Calculated properties

We ran r2SCAN ΔSCF on r2SCAN+rVV10 geometries on an Al atom (in C2H6Al; bonded to 2 C, and to 2 O of the surface) of reacted AlMe3 (split into C2H6Al (on Al and O) and CH3 (on Al)) on bare a-Al$_2$O$_3$ (adsorbate coverage of 0.90 per nm²) (remark: not checked against measurements; one small patch, and a learned potential made the glass; other products may be lower) and found that its binding-energy shift ΔE$_B$ of the Al 2p3/2 level relative to Al with 3 C neighbors in gaseous Me3Al is 0.70 eV, its initial-state part of the Al 2p3/2 shift (relative to Al bonded to 3 C in gaseous AlMe3) is 1.68 eV and its final-state (screening) part of the Al 2p3/2 shift (relative to Al bonded to 3 C in gaseous AlMe3) is -0.98 eV.